When ordered BaSi0.5Ge0.5Te3 (P1, triclinic) is calculated with PET-OMAD-S (machine-learned potential), the modulus of rigidity (Hill average) is 7.35 GPa, the polycrystalline Young's modulus (Hill) is 19.04 GPa, the ω_max(Γ) of the simulation cell is 359.1 cm-1, the mixing energy relative to BaSiTe3 and BaGeTe3 in the P-1 structure is 1.620 meV per atom, the isotropic Poisson ratio (VRH) is 0.296 and the speed of sound (longitudinal, polycrystalline) is 2.172 km/s.
We ran r2SCAN+SOC on Ge2Te3 (P-31m, trigonal) and found that its average DOS within approximately ±0.2 eV of the Fermi level is 0.361 states/eV per atom.
When Pd_W in BaO4W (C2/c, monoclinic) (1 in 4) is calculated with PET-OMAD-S (machine-learned potential), the substitutional energy is 11.5 eV.
We ran r2SCAN+SOC on the (110) ordered Hf1.5Ti0.5Pd surface (P4mm, tetragonal) (9.1 Å film) and found that its electron work function is 3.9 eV.